DFT results

According to r2SCAN, silver beryllium scandium sulfide (AgBe3ScS5) [R3m, rhombohedral] has a net magnetic moment μ of 0.00 Bohr magnetons per atom. At the r2SCAN+U level, Cr3O4 [I41/amd] (remark: the magnetic order is undecided) shows a net magnetic moment μ of 0.00 Bohr magnetons per atom. According to HSE06, SrGaSn [P6$_3$mc] has a net magnetic moment μ of 0.00 Bohr magnetons per atom. According to r2SCAN+D4, Y3Rh [Pnma] has a net magnetic moment μ of 0.14 Bohr magnetons per atom. At the r2SCAN level, Hf$_3$In$_4$ [P4/mbm] shows a net magnetic moment μ of 0.00 Bohr magnetons per atom. At the r2SCAN+rVV10 level, LiCu$_2$(BF$_4$)F$_4$ [P2$_1$/c] shows a net magnetic moment μ of 0.00 Bohr magnetons per atom. According to r2SCAN+rVV10, IrTaTe$_4$ [P2$_1$/m] has a net magnetic moment μ of 0.00 Bohr magnetons per atom. According to HSE06, Li$_3$AgSe$_2$ [Ibam] has a net magnetic moment μ of 0.00 Bohr magnetons per atom. According to r2SCAN, AlPO$_4$ (aluminium phosphate) [P2$_1$] has a net magnetic moment μ of 0.00 Bohr magnetons per atom. At the r2SCAN level, Ti$_3$AlN [Pm-3m] shows a net magnetic moment μ of 0.00 Bohr magnetons per atom. At the optB86b-vdW level, CuAu-ordered GaAlAs$_2$ [P-4m2] shows a net magnetic moment μ of 0.00 Bohr magnetons per atom. At the r2SCAN level, Rb$_2$TaNbO$_6$ [R3m] shows a net magnetic moment μ of 0.00 Bohr magnetons per atom. According to r2SCAN+rVV10, AuK$_3$Te$_2$ [R$\bar{3}$c] has a net magnetic moment μ of 0.00 Bohr magnetons per atom. According to r2SCAN, AgZnF$_3$ [R-3c] has a net magnetic moment μ of 0.00 Bohr magnetons per atom. According to r2SCAN, InSn$_2$ICl$_4$ [I4/mcm] has a net magnetic moment μ of 0.00 Bohr magnetons per atom. At the r2SCAN+rVV10 level, MgHfNi2Bi2 [P-4m2] shows a net magnetic moment μ of 0.00 Bohr magnetons per atom. According to PBEsol, PbSn(PO4)2 [R-3] has a net magnetic moment μ of 0.00 Bohr magnetons per atom. According to r2SCAN+rVV10, ZnGe$_4$S$_5$ [P3m1] has a net magnetic moment μ of 0.00 Bohr magnetons per atom. According to r2SCAN, HfSb [P213] has a net magnetic moment μ of 0.00 Bohr magnetons per atom. According to r2SCAN, Li$_2$PtSn [F-43m] has a net magnetic moment μ of 0.00 Bohr magnetons per atom. According to r2SCAN, LiBiOF$_2$ [P4/nmm] has a net magnetic moment μ of 0.00 Bohr magnetons per atom. At the r2SCAN level, Ba$_3$OBr$_4$ [Amm2] shows a net magnetic moment μ of 0.00 Bohr magnetons per atom. At the HSE06 level, Bi2CdTiO6 [R3] shows a net magnetic moment μ of 0.00 Bohr magnetons per atom. According to r2SCAN+rVV10, RbTl2BS3 [P21/m] has a net magnetic moment μ of 0.00 Bohr magnetons per atom. According to r2SCAN, Fe$_7$N [C2/m] has a net magnetic moment μ of 2.31 Bohr magnetons per atom. At the r2SCAN+rVV10 level, KYI$_3$ [P6$_3$] shows a net magnetic moment μ of 0.00 Bohr magnetons per atom. According to HSE06+D3, AgPS3 [C2/m] has a net magnetic moment μ of 0.00 Bohr magnetons per atom. At the r2SCAN level, Sc$_3$IF$_8$ [I4mm] shows a net magnetic moment μ of 0.00 Bohr magnetons per atom. At the r2SCAN level, Sr2RuIr3 [R-3m] shows a net magnetic moment μ of 0.34 Bohr magnetons per atom. According to r2SCAN+rVV10, Sr$_3$In$_4$Pb [Cmcm] has a net magnetic moment μ of 0.00 Bohr magnetons per atom. At the r2SCAN+rVV10 level, Y$_3$SbTe$_3$ [Pm-3m] shows a net magnetic moment μ of 0.00 Bohr magnetons per atom. According to r2SCAN+rVV10, LiTlTe [F-43m] has a net magnetic moment μ of 0.00 Bohr magnetons per atom.